Computed values

* C21H14O2S in P2_1, no. 4: r2SCAN+rVV10 enthalpy of formation -0.05 eV per atom